low-k OSG Si-O scission by HF with H₃PO₄ (aqueous, cluster model Si(OSiH₃)(CH₃)₂-OSiH₃), 3 additional explicit water molecules, 1 M preassociated etchant, associative pathway by PBE0-D3(BJ)/SMD//B3LYP-D4 (remark: this method missed its lab check; the change with temperature is unreliable) → log10 of the per-bond transition state theory rate in s⁻¹ at 80 °C with 1 M preformed etchant complex -1.9, log10 of the per-bond transition state theory rate in s⁻¹ at 160 °C with 1 M preformed etchant complex -1.1
a shorted capacitor of tetragonal (P4mm) PbZr0.5Ti0.5O3 (001) between Ir(001) electrodes, 17 cation planes thick, ending in (Zr,Ti)O2, ordered alloy, fcc Ir strained to fit the film, abrupt single-domain model, planes counted from the interface that the polarization points away from by r2SCAN+rVV10 (remark: not checked against measurements) → mean cation Bader charge q_Bader in cation plane 13 2.46 e, mean cation Bader charge q_Bader in cation plane 14 1.40 e, mean cation Bader charge q_Bader in cation plane 15 2.46 e, mean cation Bader charge q_Bader in cation plane 16 1.39 e, mean cation Bader charge q_Bader in cation plane 17 2.17 e
hexagonal GaN, Li–Fe complex (Li_Ga–Fe_Ga), charge +1, spin 3, about Cs symmetry, nucleus: Fe with 4 N at 1.84 to 1.95 Å, part of the defect and with the most spin by r2SCAN on HSE06 geometries (remark: transition-metal guests' couplings missed their lab check; may be spin-contaminated; the orbital term is left out, and may be large) → A_iso(⁵⁷Fe) -6.99 MHz, iron-57 axial hyperfine constant (A∥ − A_iso)/2 -1.33 MHz
TaN (Fm-3m), free-standing 0.65 nm diameter [111] nanowire, 24 atoms per repeat, as Ta12N12, 300 K, current along the wire by PBEsol on rescaled r2SCAN geometries (remark: not checked against measurements; partly reconstructed from the ideal cut; functionals differ widely on its moments; gapped, so only thermal carriers conduct and the value is very unsure) → ballistic conductance 0.0411 G₀, ballistic electrical conductance divided by cross-section area 0.0096 ×10¹⁵ S/m², conductance per unit cross section relative to bulk in the ballistic limit 0.0056, conductivity relative to bulk at the same constant relaxation time 0.0005
gas-phase oxidative addition Mo(EtCp)2 + Si2H6 → Mo(EtCp)2(SiH3)2 by ωB97M-V//ωB97X-D3(BJ) (remark: this method missed its lab check on activation energies) → ΔH‡ (298 K, triplet path, vs. separated reactants) 42.6 kJ/mol
Si nitride Si-N bond cleavage by OH⁻ (Si(OH)₃-NHSiH₃ cluster, aqueous phase), with 4 extra explicit water molecules and 1 M etchant, via an associative route by ωB97M-V/SMD//B3LYP-D4 (remark: this method missed its lab check) → ΔGRC relative to isolated reactants (T = 25 °C) -18.6 kJ/mol, ΔG at 25 °C from the separated reactants to the first transition state (Si–O bond formation with hydrogen transfer) 39.2 kJ/mol, relative Gibbs energy of intermediate 1 (adduct, 25 °C, separated reactants = 0) 9.9 kJ/mol, free energy of the hydrogen-transfer transition state TS2 with respect to the isolated reactants at 25 °C 43.0 kJ/mol, Gibbs energy ΔG of the 2nd intermediate (addition complex) relative to the infinitely separated reactants at 25 °C 26.5 kJ/mol, Gibbs free energy change from the separated reactants to the product complex at 25 °C -46.1 kJ/mol
an extra Ir atom in amorphous SiOₓ with x = 1.75, mean over cells' lowest sites by r2SCAN (remark: not checked against measurements; the glass is a bond-switching model) → (0/+1) donor level above the valence band 2.19 eV, (-1/0) acceptor level above the valence band 2.22 eV
inward diffusion of S at the Si-terminated TaSi2(10-12) surface, 1.0 S atoms/nm², from its most stable site on the surface to that up to 2.15 Å deep by rev-vdW-DF2 (remark: not checked against measurements; a lower route may have been missed) → overall activation barrier Ea (not ZPE-corrected) 5.87 eV, ΔZPE‡ -0.01 eV, preexponential factor A at 300 °C 4e+12 s⁻¹
adsorbate-free rutile-type TiO₂(110), ordered monolayer of the thiol C7H8S (R-SH → RS* + H*, R = benzyl, H* on a surface anion), 2-molecule cell, 5.23 molecules/nm² by optB88-vdW on rev-vdW-DF2 geometries (remark: this kind of calculation missed its lab check; sensitive to the slab's thickness; such changes were mostly too negative; not every molecule is bonded to the surface; protons moved, so the layer isn't quite the equation's product) → work function shift relative to the uncoated surface, from the vacuum potential step in the absence of band bending -1.59 eV
bare Ir(111), C atom (in C2H4; bonded to 2 H and C, and to Ir of the surface; one of 2 alike) of the adsorbed product of the step Et* → CH2=CH2* + H* (earlier: Et is adsorbed alone), coverage 0.98 per nm² by r2SCAN on r2SCAN+rVV10 geometries (remark: the product may have lower forms) → Bader charge on C in the ground state -0.11 e, Bader charge on C in the core-hole state, including the charge of the hole -1.09 e, gain in QTAIM electron population of the adsorbate due to the core hole (exaggerates the charge transfer) 0.80
H transfer from adsorbed Si₃H₈ to the surface, leaving adsorbed SiH₃SiHSiH₃, on Si-terminated C54-TiSi₂(111) already bearing 4.4 CH₃CH(CH₃)O per square nanometer, 1.36 nm² surface supercell by rev-vdW-DF2 (remark: the layer has a lower arrangement that the search missed; the surface itself rearranges; counts from the reactant's rearranged layer; the top may be too high, as its layer is in a higher form than the reactant's; the search may have missed a lower arrangement of the layer) → Si-H separation at the saddle point for the dissociating bond 2.04 Å, magnitude of the TS imaginary frequency with the slab atoms held fixed 449 cm-1, net adsorbate charge at the transition state from Bader analysis -0.69 e, E_ZPE(TS) − E_ZPE(IS) -0.04 eV
hydroxylated α-Al2O3(0001), with 15.3 bridging OH per nm², reaction O-H* + (O)2Zr(NMe2)2* → (O)3Zr(NMe2)* + HNMe2 (later ligand exchange; following O-H* + Zr(NMe2)4 → O-Zr(NMe2)3* + HNMe2 and then O-H* + O-Zr(NMe2)3* → (O)2Zr(NMe2)2* + HNMe2; the grafted Zr is bonded to two O and one OH of the surface), 1.37 nm² cell by r2SCAN+rVV10 (remark: not checked against measurements) → E(separated products) − E(initial state) 0.11 eV, reaction energy excluding product desorption -0.91 eV, ΔE_des (gaseous product) 1.02 eV